DFT results

Mg2NiP2 (P3) by r²SCAN+rVV10 → density 3.21 g/cc, energy above the convex hull of competing phases 77 meV atom⁻¹, cohesion energy 3.77 eV/atom, N(EF) 0.17 per eV per atom
orthorhombic BaCu2S2 by DFT (r2SCAN) → density 5.67 g/cc, energy above the convex hull of competing phases 9 meV atom⁻¹, cohesion energy 4.27 eV/atom
AgMg2(PO4)2 (P2_1/c) by DFT (r2SCAN) → density 3.81 g/cc, energy above the convex hull of competing phases 34 meV atom⁻¹, cohesion energy 5.10 eV/atom
ZnSiO2 (P-6m2) by DFT (r2SCAN) → density 3.06 g/cc, energy above the convex hull of competing phases 117 meV atom⁻¹, cohesion energy 5.10 eV/atom, N(EF) 0.08 per eV per atom